Computed values

| crystal | space group | case | method | remark | result |
|---|---|---|---|---|---|
| nickel disilicide | Fm-3m | Ti_Si defect | optB86b-vdW on r2SCAN geometries | not checked against measurements | solution energy (against bulk Ti and bulk Si) -0.62 eV |
| atomic O adsorbed on bare diamond(100), with symmetric dimers (2×1) | - | at an adsorbate coverage of 0.99 per square nanometre | r2SCAN+rVV10 | - | vacuum level shift on adsorption 0.12 eV |
| Pca2₁ ZrO₂ with 6.25% Sc on cation sites and 3.12% H on anion sites | - | no applied stress, one quasirandom Zr₃₀Sc₂O₆₂H₂ supercell, single-domain homogeneous reversal by way of the T phase (P4_2/nmc) | DFT (LDA) | not checked against measurements | switching barrier 35.7 meV per formula unit; energy of the reversed state relative to the start, with the dopants left in place 6.0 meV per formula unit; spontaneous polarization (half the charge switched along c) 53.5 μC/cm² |
| MgZn₇Se₈ | F-43m | Ba_Zn defect, ordered alloy, 4b site with 4 Se nearest neighbors at an average distance of 2.47 Å, chemical potentials set to those of the pure elements | rev-vdW-DF2 with HSE06 band edges | not converged with the cell's size; not checked against measurements | formation energy with Fermi level in mid gap -0.73 eV; most stable charge with Fermi level in mid gap 0.00 e |
| ZrCp(NMe2)3 adsorbed on bare In0.5Ga0.5As(110) | - | non-dissociative adsorption, θ = 0.51 nm⁻² | HSE06-D3//r2SCAN+rVV10 | the same calculation in r2SCAN+rVV10 missed its lab check; the alloy is an ordered stand-in | adsorption energy (negative if bound) -1.83 eV |
| (Ca, Hf)-codoped w-AlN with Ca on 16.7% and Hf on 16.7% of cation sites | - | uniform switching path through layered-hexagonal, (0001) film, ε_biax = +3%, one quasirandom Al₃₂Ca₈Hf₈N₄₈ cell | DFT (PBEsol) | not checked against measurements | switching barrier 115.7 meV per formula unit; energy of the reversed state relative to the start, with the dopants left in place -17.0 meV per formula unit; spontaneous polarization (half the charge switched along c) 92.3 μC/cm² |
| reaction IrCp(CO)2* + O* → Ir(cyclo[CCHCHCHCH])(CO)2* + OH* on Ir(111) precovered with 5.0 O per nm² | - | surface cell area 1.61 nm² | optB88-vdW//rev-vdW-DF2 | the same calculation in rev-vdW-DF2 missed its lab check on clean surfaces' barriers; the clean surface's cell may differ in width | energy of the transition state less that on the clean surface, both relative to the gas 0.83 eV |
| elemental silicon | - | Al_Si–Crᵢ center, lowest-energy structure taken separately for each charge | hybrid DFT (HSE06) | - | relaxation volume (charge 0) 12.8 Å³; slope of the formation energy with tensile biaxial strain in the (001) plane (charge 0) -98 meV/%; slope of the formation energy with tensile strain under uniaxial stress along [110] (charge 0, minimum over orientations) -53 meV/%; slope of the formation energy with tensile strain under uniaxial stress along [110] (charge 0, maximum over orientations) -39 meV/% |
| the transition state in the aqueous cleavage of the Ti-O bond of Ti(OH)3-OTi(OH)3 (a cluster model of TiO2) by OH⁻ | - | 2 further explicit waters, etchant at 1 mol/L, hydrolysis; at this point: Ti-O breaks | ωB97M-V/SMD//B3LYP-D4 | - | Ti-O Wiberg bond order (bond to the leaving group) 0.06; intrinsic atomic orbital charge on the central Ti 1.50 e; intrinsic atomic orbital charge on the leaving O -0.85 e |
| tungsten monocarbide | P-6m2 | vacancy-mediated Sb diffusion, W-substitutional, in a pair with V_W, rich limits at Δμ_i = 0 or zero vacancy formation energy, whichever is reached first, without other compounds | optB86b-vdW on r2SCAN geometries | the same calculation in r2SCAN missed its lab check; diffusion in real samples may be far faster | activation energy of diffusion with equilibrium vacancies (W-rich) 9.92 eV; activation energy of diffusion with equilibrium vacancies (C-rich) 9.42 eV |
| hydrogen interstitial (H_i) in a-In-Ga-Zn-O with In:Ga:Zn = 1:4:1 | - | sample #6, 174 atoms | r2SCAN + transition-state theory | a learned potential made the glass; the activation energy is too high, to judge by measurements | log10 of the defect's diffusivity in cm²/s (at 100 °C, Fermi level at the conduction band minimum, with trapping at charge -1) -18.9; log10 of the defect's diffusivity in cm²/s (at 200 °C, Fermi level at the conduction band minimum, with trapping at charge -1) -15.1; log10 of the defect's diffusivity in cm²/s (at 300 °C, Fermi level at the conduction band minimum, with trapping at charge -1) -12.6; log10 of the defect's diffusivity in cm²/s (at 400 °C, Fermi level at the conduction band minimum, with trapping at charge -1) -11.0 |
| ScAl | Pm-3m | vacancy-mediated Ti diffusion, Sc-substitutional, in a pair with V_Sc, rich limits at Δμ_i = 0 or zero vacancy formation energy, whichever is reached first, without other compounds | DFT (r2SCAN) | this method missed its lab check; the whole cell distorts, so it may depend on the cell's size; diffusion in real samples may be far faster | activation energy of diffusion with equilibrium vacancies (Sc-rich) 2.86 eV; activation energy of diffusion with equilibrium vacancies (Al-rich) 1.88 eV |
| rhombohedral lanthanum aluminum oxide | R-3c | Ca_La defect, total magnetic moment 2 μB for q = +1 and 1 μB for q = 0 | HISS | from an extrapolated curve; such values missed their lab check | relaxation energy (charge +1, from the geometry of charge 0) 1.15 eV; Huang Rhys factor (charge +1, from the geometry of charge 0) 32 |
| low quartz (silicon dioxide) | - | P_Si–V_Si center, total spin moment of 1 μB in the 0 charge state and 0 μB in the -1 charge state, with a metastable structure in the -1 charge state | hybrid DFT (HSE06) | such energies were too low in their lab check | vertical emission energy if radiative (electron capture at charge 0) 1.09 eV; vertical photoionization energy (electron release from charge -1) 5.49 eV; vertical emission energy if radiative (hole capture at charge -1) 2.34 eV; vertical photoionization energy (hole release from charge 0) 6.73 eV |
| adsorbate-free Ta (110) facet | - | surface Ta atom (bonded to 10 Ta, and to 2 C and Hf of the adsorbate; 0.1 Å above the adsorbate-free surface's top heavy atom) beside intact adsorbed HfCp(NMe2)3, surface concentration Γ = 0.81 nm⁻² | r2SCAN ΔSCF on r2SCAN+rVV10 geometries | its lab check passed, but had no case like this; partly dissociated, with a bond stretched by over 18% | core-level Ta 4f7/2 binding energy (from the Fermi level, calibrated to one measured line) 22.02 eV; core-level Ta 4f7/2 binding-energy shift (relative to the substrate's own line) 0.45 eV; initial-state part of the Ta 4f7/2 shift (relative to the substrate's own line) 0.45 eV; final-state (screening) part of the Ta 4f7/2 shift (relative to the substrate's own line) 0.00 eV |
| gas-phase reaction SnClI₃ + HI → SnI₄ + HCl | - | - | ωB97X-D3(BJ) | - | reaction entropy at 298 K and 1 bar -18.3 J/(mol K); zero-point contribution to the reaction enthalpy 2.1 kJ/mol |